First-principles data

crystal & symmetry & system & method & remark & reciprocal of the direction-averaged inverse hole effective mass [m₀] \\
\hline
Zr$_{2}$PbCdS$_{6}$ & Pmm2 & - & PBEsol & doubtful & 0.756 \\
La2Ti2O7 & Cmc21 & -2.4% uniaxial strain along [010] & PBEsol & doubtful & 2.075 \\